DFT results

Calculations on a C atom (bonded to H, O and 2 C) of intact adsorbed AlMe2(OiPr) on dehydrated amorphous SiO2 with strained, exposed Si sites and 1.4 free OH/nm² (adsorbed at a surface density of 0.69 × 10¹⁴ per cm²) with HSE06 ΔSCF on r²SCAN+rVV10 geometries (remark: its lab check passed, but had no case like this; one small patch, and a learned potential made the glass; the surface is metastable, as it has a lower form; at best metastable, as a reacted form is lower) yield a C 1s BE (vs. E_vac of the adsorbate-free surface, one-point calibration to experiment) of 292.87 eV.